Simulation summary

With HSE06, we obtain for a V_O–2H complex near the Al2O3/Al0.25Ga0.75N(0001) interface (interface 1, Al0.25Ga0.75N (0001) (Ga face)/amorphous Al2O3, d = 0.8 Å into the Al2O3) (remark: one site in one model; shallow levels aren't counted; the passivant doesn't stay bonded at the defect; includes a wider rearrangement of the stack; its depth differs with its charge) a stable charge with the Fermi level at the VBM of Al0.25Ga0.75N of 4 e and a stable charge with the Fermi level at the CBM of Al0.25Ga0.75N of 0.00 e.